PBEsol predicts that the band of the Si-O stretch of O bonded to Hf and Si (mixed with the Hf-O stretch of O bonded to Hf and Si; one mode per cell) at the reacting site before the step Hf-O-H* + TiCl4 → Hf-O-TiCl3* + HCl (earlier: HfCl4 binds at O-H and loses Cl as HCl, then H2O replaces the grafted group's Cl with OH, releasing HCl (three times)) on α-cristobalite SiO2(101) with 4.9 single silanols per nm² (1.6 nm² cell) (remark: such values missed their lab check in r2SCAN+rVV10) has a harmonic wavenumber of 1037 cm-1.
r2SCAN+rVV10 gives the band of the bend of OH bonded to two Hf (the 2nd highest in wavenumber of 5 such; one mode per cell) at the reacting site before the step O-H* + MoO2Cl2 → O-MoO2Cl* + HCl on HfO2 (amorphous, surface OH: 6.7 nm⁻²) (1.2 nm² surface cell) (remark: such values missed their lab check in r2SCAN+rVV10; one small patch, and a learned potential made the glass) a harmonic wavenumber of 794 cm-1 and a harmonic wavenumber with D in place of H of 596 cm-1.